Calculated properties

Crystal; System; Functional; Remark; Result
F on O's site in a stack of monoclinic HfO2(010) between TiN(001) electrodes with 3.7 more O per nm²; 2.0 Å from the electrode's outer plane at interface 1, at a site bonded to 2 Hf + 1 Ti, 9.4×10¹³ per cm²; r2SCAN; "one site in one model; not checked against measurements"; formation energy at the electrode's Fermi level (against F2 molecules and O2 molecules) -0.25 eV
V_N in a TiN(001)/m-ZrO2(010)/TiN(001) stack; 4.2 Å inside the electrode from interface 1, at a site bonded to 6 Ti, 9.2×10¹³ per cm²; PBEsol; "one site in one model; not checked against measurements"; formation energy at the electrode's Fermi level (against N2 molecules) 2.53 eV
F_O in orthorhombic Hf0.5Zr0.5O2 between TiN(111) electrodes with 5.6 extra O per nm²; 1.3 Å from the electrode's outer plane at interface 2, at a site bonded to 3 Ti + 1 Zr, 6.3×10¹³ per cm²; r2SCAN; "one site in one model; not checked against measurements"; formation energy at the electrode's Fermi level (against F2 molecules and O2 molecules) 0.98 eV